We ran r2SCAN, from the Fermi surface on Hg16Pb7Se5 [P4/mmm] and found that its mean plasma frequency is 4.03 eV.
When Y3Ge3Br2 [C2/m, monoclinic] is calculated with r2SCAN+rVV10, from the Fermi surface, the mean plasma frequency is 2.01 eV.
We ran r2SCAN, from the Fermi surface on BaNi2Ge [Pmmn, orthorhombic] and found that its mean plasma frequency is 3.35 eV.
We ran r2SCAN+rVV10, from the Fermi surface on Pb4Ta2TeSe3 [R3m, rhombohedral] and found that its mean plasma frequency is 4.38 eV.
When YIr2 [P63/mmc] is calculated with r2SCAN, from the Fermi surface, the mean plasma frequency is 1.74 eV.
We ran r2SCAN, from the Fermi surface on Ta4NiGe [I422] and found that its mean plasma frequency is 2.02 eV.
We ran r2SCAN+rVV10, from the Fermi surface on RbCu6P2 [P4/mmm, tetragonal] and found that its mean plasma frequency is 4.51 eV.
When TaNiPt2 [P21] is calculated with r2SCAN, from the Fermi surface, the mean plasma frequency is 2.53 eV.
When antiperovskite Sc3AlC [Pm-3m, cubic] is calculated with r2SCAN, from the Fermi surface, the mean plasma frequency is 0.88 eV.
When LaCuSb2 [P4/nmm, tetragonal] is calculated with r2SCAN+rVV10, from the Fermi surface, the mean plasma frequency is 4.84 eV.
When CsRuCuAs2 [I-4m2, tetragonal] is calculated with r2SCAN, from the Fermi surface, the mean plasma frequency is 3.70 eV.
We ran r2SCAN+rVV10, from the Fermi surface on KCu4P2 [Cmmm, orthorhombic] and found that its mean plasma frequency is 4.89 eV.
When CsPd2Bi4 [P4/mmm, tetragonal] is calculated with r2SCAN+rVV10, from the Fermi surface, the mean plasma frequency is 4.26 eV.
We ran r2SCAN+rVV10, from the Fermi surface on La2Os2I [P6_3/mmc, hexagonal] and found that its mean plasma frequency is 2.08 eV.
When VRe2 [P-3m1, trigonal] is calculated with r2SCAN, from the Fermi surface, the mean plasma frequency is 7.66 eV.
We ran r2SCAN, from the Fermi surface on Sc4Se4S [I4/m, tetragonal] and found that its mean plasma frequency is 3.59 eV.